{"compound": "Ga-doped a-Ti₀.₅₀(Si,Ge)0.50/Si₀.₅Ge₀.₅ contact stack (wide sample 4, dopant occupying Ge site 15 in the film, next to 5 Ti, 2 Ge and 2 Si)", "method": "r2SCAN", "volume change on adding the dopant [Å³]": -1.48, "post-dopant-removal residual energy [eV]": 3e-05, "absolute residual volume change after dopant removal [Å³]": 0.00053}
{"compound": "indium incorporated on the silicon site surrounded by 1 Ti, 1 Ge and 3 Si (plane 1, site 1) in sample 17 of Si₀.₅Ge₀.₅ contacted with amorphous Ti₀.₅₀(Si,Ge)0.50", "method": "r2SCAN", "volume change on adding the dopant [Å³]": 8.64, "post-dopant-removal residual energy [eV]": 0.00039, "absolute residual volume change after dopant removal [Å³]": 0.16}